Calculated properties

interstitial F near the a-HfO₂/a-InGa₃Zn₂O₈ interface, within amorphous InGa₃Zn₂O₈, 5.4 Å off interface 1, attached to 1 Ga in charge state q = +1, to 2 Zn in charge state q = -1 by DFT (r2SCAN) (remark: one site in one model; the glass itself may hold the carrier; includes a wider rearrangement of the stack; involves a charge at which the stack's own anions bond to each other; the defect moves or rebonds away from this site; the same calculation in HSE06 missed its lab check) → ε(+1/-1) − E_VBM, a-InGa₃Zn₂O₈ 0.72 eV
interstitial O near the a-Al₂O₃/a-InGa₃Zn₂O₈ interface, 0.2 Å from interface 1 in a-InGa₃Zn₂O₈, bonded to 1 O for q = +2 and to 2 Ga + 2 Zn for q = -2 by HISS (remark: one site in one model; a metastable level in HSE06; its depth differs with its charge; the same calculation in HSE06 missed its lab check) → ε(-1/-2) − E_VBM, a-InGa₃Zn₂O₈ 2.19 eV